* amorphous gallium zinc oxide with an atomic Ga:Zn ratio of 2:1, O atom (neighbours Ga at 1.84 Å (which has 4 O), Ga at 1.84 Å (4 O), Zn at 2.05 Å (4 O); 2.13 Å from the defect) at an O vacancy (charge +2; the missing O was bonded to 1 Ga and 2 Zn; nearest metals Ga at 1.9 Å, Zn at 2.9 Å, Ga at 2.9 Å, Zn at 3.0 Å and Zn at 3.1 Å): r²SCAN with half a core hole (remark: such values missed their lab check; a learned potential made the glass) shift of the onset of the O K-edge absorption (relative to the same atom without the defect) -0.56 eV, shift of the centroid of the O K-edge absorption (relative to the same atom without the defect) -0.02 eV
* BN, primary B recoil, hexagonal BN structure, atom with 3 N neighbours, 192 atoms at 0 K, lattice from r2SCAN+rVV10, recoil direction [0.37 -1 0.63 0.62] (58° from a bond), passing 0.6 Å from the N atom 4.1 Å along the path: r²SCAN molecular dynamics (remark: not checked against measurements; from the kinematics of one head-on collision with a free atom) minimum Xe ion energy to give the threshold recoil (for any lasting damage) 133 eV, minimum electron energy to give the threshold recoil (for any lasting damage) 159 keV
* polar orthorhombic (Pca21) Hf0.5Zr0.5O2 with Y on 3.12% of the cation sites and P on 3.12% of the cation sites, zero stress, one Hf15Zr15YPO64 SQS supercell, coherent switching path through the t-phase: LDA (remark: not checked against measurements) energy of the reversed state relative to the start, with the dopants left in place -3.5 meV per formula unit, spontaneous polarization (half the charge switched along c) 45.0 μC/cm²
* amorphous In-Ga oxide (In:Ga = 2:1), Ga atom (bonded to 4 O at 1.82 to 1.94 Å) (the higher in coupling of 2 such), defect-free, quenched sample 5: LAK on r²SCAN geometries (remark: such values missed their lab check; a learned potential made the glass) quadrupole coupling C_Q of ⁷¹Ga 26.9 MHz
* clean Ir(111) single-crystal surface, ordered monolayer of the thiol C11H22S (R-SH → RS* + ½ H2, R = undec-10-enyl), 3.93 molecules/nm², 1 per cell: BEEF-vdW on rev-vdW-DF2 geometries (remark: not checked against measurements; a thicker slab probably binds a little more strongly) reaction energy per molecule (from the uncoated surface and the gas, negative if favourable) -2.02 eV
* SiH2N(CH3)2* dissociation to N(CH3)2* and SiH2* on the mixed Ni/Si termination of NiSi(010) (b < a < c setting): RPBE//rev-vdW-DF2 (remark: not checked against measurements) reaction energy (each species adsorbed separately) -0.11 eV
* α-quartz GeO2 in P3121, germanium vacancy neighboring hydrogen at an interstitial site (V_Ge–H_i), charge -3, C1 symmetry, local vibrational mode: the 2nd highest of 3, a bend or wag of H across its bond to O: RPBE at r²SCAN's lattice harmonic wavenumber (72-site cell, one k-point) 1294 cm-1
* Ga vacancy near the HfO2/GaN(0001) interface, 4.2 Å into GaN from interface 2, N-polarity (000-1) face of GaN touching HfO2, 4 bonds to N: r²SCAN (remark: one site in one model; shallow levels aren't counted; the defect moves or rebonds away from this site; includes a wider rearrangement of the stack) stable charge with the Fermi level at the VBM of GaN 3 e, stable charge with the Fermi level at the CBM of GaN -3 e
* antipolar Pbca phase of HfO2 with Si and Ce substituted on 6.25% and 6.25% of the cation sites, respectively, stress-free, Hf28Si2Ce2O64 SQS supercell, one configuration: r²SCAN+rVV10 volume per cation site 33.19 Å³
* bare RuAl(110), ordered monolayer of the amine C18H39N (R-NH2 → RNH2*, R = octadecyl): r²SCAN+rVV10 on rev-vdW-DF2 geometries (remark: this kind of calculation missed its lab check; r2SCAN+rVV10's magnetism here may be an artefact) packing density with the lowest energy per molecule (out of 3.19, 3.99 and 5.32) 3.19 molecules/nm²
* wurtzite ZnO(10-10), initially bare, with O replaced by 2 F at 6.0 per nm², recoil ejection of ZnF from the surface, collective outward-normal kick to ZnF including bridging ligands, 1 Zn-O, 2 Zn-F and 1 F-Zn surface bonds, Zn 0.75 Å below the highest atom, 1.34 nm² cell, 0 K: HSE06 on r²SCAN geometries (remark: not checked against measurements) frozen-atom removal energy (to take neutral ZnF far away with every atom frozen) 8.48 eV
* amorphous SiOCN network in which 11% of the atoms are hydrogen (simulation cell Si40O40N18C10H14), reaction Si-O + CH3OH → Si-OCH3 + H-O of one molecule with one Si-O bond, TS, one typical site with d(Si–O) = 1.6 Å and ∠Si–O–Si = 120° before reaction, attacked Si bound to 3 O + 1 C, leaving O to 2 Si: r²SCAN+rVV10 (remark: the glass is a bond-switching model; the attacked bond doesn't fully break; a higher saddle may lie on the way) Bader charge of the attacked Si 3.13 e, Bader charge of the leaving O -1.53 e, Bader charge of the molecule's O -1.34 e, Bader charge of the transferred H 0.66 e
* La-substituted ZnO (P63mc, Zn-site dopant fraction 1.39%, dopant density 5.9×10²⁰ cm⁻³), periodically repeated neutral impurity with 3m point symmetry, at the pure host's r2SCAN lattice constants: r²SCAN (remark: not checked against measurements) mean nearest-neighbor distance of La 2.262 Å, shortest nearest-neighbor distance of La 2.254 Å, longest nearest-neighbor distance of La 2.286 Å, displacement of La from the lattice site 0.07 Å, mean nearest-neighbor distance of the replaced atom in the undoped host 1.973 Å
* an O vacancy with added Cl near the interface of amorphous Al2O3 on amorphous SiO2, 0.6 Å into the amorphous Al2O3 from interface 1: HSE (remark: one site in one model; its depth differs with its charge) net spin moment (charge state -1) 0.00 μB, length of the Cl atom's shortest bond, to Al (charge state -1) 2.308 Å, intrinsic atomic orbital (IAO) charge of the Cl atom (charge state -1) -0.39 e
* Q³ α-cristobalite SiO2(101) surface (4.9 SiOH nm⁻²), band of the torsion of OH bonded to Zr (one mode per cell) at the reacting site before the step Zr-O-H* + HfCl4 → Zr-O-HfCl3* + HCl (earlier: ZrCl4 binds at O-H and loses Cl as HCl, then H2O replaces the grafted group's Cl with OH, releasing HCl (three times)), simulation cell of 1.6 nm²: r²SCAN+rVV10 (remark: less sure, as it couples to atoms that were held) share of the named motion in the band 73 %
* otherwise bare AlAs(110), reaction C2H5* + H* → C2H6(g) (recombinative desorption) at two top atoms that face each other across a trough (Al-C2H5 and As-H), surface supercell of 1.36 nm²: r²SCAN+rVV10 zero-point correction to the activation barrier -0.07 eV, zero-point correction to the reaction energy (to the separated products) 0.08 eV
* aqueous conversion of [Sn(C3H2O4)2(H2O)2] (octahedral, singlet, ligand bound by 4 carboxyl O) to [Sn(C3H2O4)(C3H3O4)(OH)(H2O)] (octahedral, singlet, ligand bound by 4 carboxyl O, protonated at carboxyl O), balanced by liquid water; ligand, in any protonation state: malonate: LC-ωPBE-D3(BJ)/SMD//B3LYP-D4 with no outer waters (remark: not checked against measurements) standard Gibbs energy change at 25 °C 6.4 kJ/mol
* CuAl2 (θ phase) (211) twin boundary with W on Al sites, solute coverage of one atom per 0.74 nm²: r²SCAN (remark: not checked against measurements) segregation energy from a substitutional site in bulk CuAl2 (negative if bound) (most stable site) -0.81 eV
* monoclinic HfO2(001) hydroxylated to 7.6 bridged OH groups/nm², C atom (bonded to 2 C and N) of intact adsorbed aniline, at a coverage of 0.95/nm²: HSE06 ΔSCF on r²SCAN+rVV10 geometries (remark: its lab check passed, but had no case like this) core-level C 1s binding energy (from the vacuum level of the adsorbate-free surface, calibrated to one measured line) 291.21 eV
* amorphous InGaZnO4 surface carrying 6.9 × 10¹⁴ OH/cm², band of the O-H stretch of OH bonded to Ga and In (one mode per cell) at the reacting site after the step O-H* + O-AlCl2* → (O)2AlCl* + HCl (earlier: AlCl3 monomer binds at O-H and loses Cl as HCl), simulation cell of 1.2 nm²: GGA-PBEsol (remark: not checked against measurements; one small patch, and a learned potential made the glass; other bonds also changed, which the equation doesn't show; the product may have lower forms; rough, from few k-points) infrared intensity (per cell, summed over both in-plane directions) 38 km/mol
* monoclinic ZrO2 in P21/c, carbon substitutional on oxygen neighboring a hafnium substitutional on zirconium (C_O–Hf_Zr), charge +4, at a 3-fold site of O, C1 symmetry, local vibrational mode: the highest of 3: r²SCAN (remark: its lab check passed, but had no case like this; the structure may be metastable in r2SCAN) harmonic wavenumber 1305 cm-1, harmonic wavenumber (¹³C in place of ¹²C at the defect's C) 1274 cm-1, harmonic wavenumber (¹⁸O in place of ¹⁶O at an O 1.30 Å from the defect's C) 1284 cm-1
* elementary step Pt(acac)2* → Pt(CH3C(O)CHC(CH2)O)(acac)* + H* over Pt(111), acac: acetylacetonate: rev-vdW-DF2 C-H distance in the transition state (breaking bond) 1.46 Å, magnitude of the transition state's imaginary frequency (rigid slab) 891 cm-1, net Bader charge on the adsorbate in the transition state 0.39 e, zero-point correction to the forward barrier -0.15 eV
* 4H-SiC, beryllium substitutional on silicon (Be_Si), 4H polytype, charge 0, spin 1, on the hexagonal site of Si, about Cs symmetry, nucleus: Si with 4 C at 1.87 to 1.89 Å, 1.87 Å from the atom with the most spin, mean of 2 alike: DD-PBE0 on HSE06 geometries (remark: the isotropic part lacks core polarization) isotropic ²⁹Si hyperfine coupling a 10.0 MHz, axial ²⁹Si hyperfine coupling b (A∥ = a + 2b) 0.20 MHz
* reaction H2* + Cl* → HCl* + H* on Ru/Si-terminated CsCl-type RuSi(110) precovered with 8.2 Cl per nm², A = 0.97 nm²: RPBE//rev-vdW-DF2 (remark: not checked against measurements; the layer rearranges into a higher form than its reference, and a lower one may exist; the surface itself rearranges; the layer rearranges into a lower form than its reference; the layer has a lower arrangement that the search missed; the search may have missed a lower arrangement of the layer) reaction energy (each species adsorbed separately) -0.54 eV
* C_O with added F near the a-Al2O3/a-InGaZnO4 interface, 1.2 Å from interface 1 on the amorphous InGaZnO4 side: r²SCAN (remark: one site in one model; includes a wider rearrangement of the stack; an unsure charge correction; its depth differs with its charge; not checked against measurements) binding energy (positive if bound) relative to interstitial F 6.3 Å into the amorphous InGaZnO4 (Fermi level at the VBM of amorphous InGaZnO4) 1.11 eV, binding energy (positive if bound) relative to interstitial F 6.3 Å into the amorphous InGaZnO4 (Fermi level at mid-gap of amorphous InGaZnO4) 1.11 eV, binding energy (positive if bound) relative to interstitial F 6.3 Å into the amorphous InGaZnO4 (Fermi level at the CBM of amorphous InGaZnO4) 1.11 eV
* N2H4(ads) → NH2NH(ads) + H(ads) on MeCp-covered Ru(0001) (1.9 MeCp/nm²), A = 1.59 nm²: optB88-vdW//rev-vdW-DF2 (remark: the same calculation in rev-vdW-DF2 missed its lab check on clean surfaces' barriers; the clean surface's cell may differ in width) energy of the transition state less that on the clean surface, both relative to the gas 0.37 eV
* zircon (ZrSiO4), interstitial hydrogen diffusion, path: the lowest for long-range travel, charge -1: r²SCAN (remark: not checked against measurements) lowest principal value of the saddle's elastic dipole less the ground state's orientation average (positive if it expands the crystal) -6.4 eV, middle principal value of the saddle's elastic dipole less the ground state's orientation average (positive if it expands the crystal) -1.3 eV, highest principal value of the saddle's elastic dipole less the ground state's orientation average (positive if it expands the crystal) 3.8 eV
* HfO2/SiO2/Si0.75Ge0.25(001) (channel strained to Si), Si atom (bonded to 1 H at 1.47 Å, 2 Si at 2.34 to 2.35 Å and 1 Ge at 2.39 Å; bonded to the added H; 4.6 Å into the Si0.75Ge0.25 from the Si0.75Ge0.25/SiO2 interface at the channel's upper face) at a Si vacancy with added 3 H (charge -1; 3.2 Å into the Si0.75Ge0.25 from the Si0.75Ge0.25/SiO2 interface at the channel's upper face) in a stack: PBEsol ΔSCF on HSE06 geometries (remark: atoms' shifts narrowly missed their lab check; one small model of the interface; the alloy is an ordered stand-in; the frozen core made Si's shifts 12% too large in test molecules) core-level Si 2p binding-energy shift (relative to the mean line inside the Si0.75Ge0.25 without the defect) -0.29 eV, initial-state part of the Si 2p shift (relative to the mean line inside the Si0.75Ge0.25 without the defect) -0.46 eV, final-state (screening) part of the Si 2p shift (relative to the mean line inside the Si0.75Ge0.25 without the defect) 0.17 eV
* (0001) face of β-Si3N4 bearing 6.0 NH2 and 6.0 NH per 100 Å², reaction N-SiF3* + NH3 → N-SiF2(NH2)* + HF (co-reactant's ligand exchange; following N-H* + SiF4 → N-SiF3* + HF; the grafted Si is bonded to one NH of the surface), simulation cell of area 1.50 nm²: transition-state theory on HSE06-D3(BJ)//r²SCAN+rVV10 (remark: r2SCAN+rVV10 missed its lab check on barriers; the products lie above the transition state) log10 of the rate constant of crossing the barrier in s⁻¹ (from the adsorbed state, 300 °C) 6.5, log10 of the rate constant of crossing the barrier in s⁻¹ (from the adsorbed state, 400 °C) 7.5
* wurtzite GaN, indium substitutional on gallium neighboring a zinc substitutional on gallium (In_Ga–Zn_Ga), charge 0, spin 1/2, about Cs symmetry, nucleus: Ga with 4 N at 1.91 to 1.95 Å, 3.8 Å from the atom with the most spin, mean of 2 alike: PBEsol on HSE06 geometries (remark: the isotropic part lacks core polarization) isotropic ⁶⁹Ga hyperfine coupling a -22.0 MHz, axial ⁶⁹Ga hyperfine coupling b (A∥ = a + 2b) -0.99 MHz
* cubic Zn4SeS3 in P-43m, iridium substitutional on zinc (Ir_Zn), chemically ordered alloy: r²SCAN distance from the Ir atom to its nearest neighbour, S (charge -2) 2.35 Å, displacement of the Ir atom from the lattice site (charge -2) 0.73 Å
* zinc-blende GaP, magnesium substitutional on gallium neighboring the phosphorus vacancy (Mg_Ga–V_P), charge +2, atom: P with 3 Ga at 2.32 to 2.36 Å and 1 Mg at 2.41 Å, 2.4 Å from the defect: r²SCAN ΔSCF (remark: such values missed their lab check, which had only other elements; one k-point can split like atoms by about 0.3 eV) core-level P 2p binding-energy shift (relative to the perfect crystal) 0.01 eV, initial-state part of the P 2p shift (relative to the perfect crystal) -0.08 eV, final-state (screening) part of the P 2p shift (relative to the perfect crystal) 0.09 eV